Al2As2GaP (Cm)
functional: GFN1-xTB (tight binding)
remark: without LO-TO splitting
highest phonon wavenumber at q = 0 (without LO–TO splitting): 394 cm-1

YAlN2 (P3m1)
functional: GW (G0W0@PBE)
computed minimum vertical band gap: 3.238 eV

As2BrClMg4 (P2/m)
functional: HSE06@PBE
remark: doubtful: the cell's symmetry or starting geometry may have kept it from a lower structure
computed minimum vertical band gap: 1.370 eV

LiInTe2 (R3m)
functional: PET-OMat-S (machine-learned potential)
remark: without LO-TO splitting
highest phonon wavenumber at q = 0 (without LO–TO splitting): 339 cm-1

Cs2NbO6Ta (Pmm2)
functional: MACE-MPA-0 (machine-learned potential)
formation energy from the elements: -2.6 eV/atom

C5Si4Ti (I-4m2)
functional: GGA-PBEsol
V/N: 11 Å³/atom

HfN2W (Cm)
functional: AM05
V/N: 11 Å³/atom

AuGe2IrZn2 (R3m)
functional: r²SCAN
remark: doubtful: it includes the strain energy of another functional's geometry
formation energy from the elements: -0.1 eV/atom

CuGaSSe (Cc)
functional: GGA-PBE
bulk modulus K: 67 GPa

GeO7SiY2 (Pm), (001) in-plane biaxial strain of +2%
functional: MACE-MPA-0 (machine-learned potential)
V/N: 14 Å³/atom

B3In2P5 (Fmm2), under an applied pressure of 0.5 GPa
functional: rev-vdW-DF2
density of states within about 0.2 eV of the Fermi energy: 0.081 states/eV per atom

Ta3SbO10 (Pmm2), +2.4% uniaxial strain along [001]
functional: optB88-vdW
computed minimum vertical band gap: 1.542 eV

ordered CdSe0.25Te0.75 (Pmm2), (100) in-plane biaxial strain of -3%
functional: r2SCAN+rVV10
hole effective mass (harmonic mean over directions): 0.223 m_e

CdZnSi2O6 (R3)
functional: HSE06@PBE
computed energy band gap: 4.7 eV

PdTe2, freestanding sheet
functional: WC
ionization potential (IP): 5.2 eV

CdPbSeTe (R3m), (10-10) in-plane biaxial strain of +2.4%
functional: GGA-PBE
ΔE vs. the undeformed cell: 6.611 meV/atom
⟨σ_∥⟩ (tension positive): 1.457 GPa